| formula | symmetry | system | functional | remark | magnetic moment of Hf at the site nearest the fault plane [Bohr magnetons] | local magnetic moment on Hf in the bulk-like region away from the fault [Bohr magnetons] |
|---|---|---|---|---|---|---|
| ruthenium monoaluminide | Pm-3m | Hf_Al at the unstable stacking fault (USF) of the [001](110) slip system | DFT-r2SCAN | this method probably overstates the magnetism | 0.02 | 0.00 |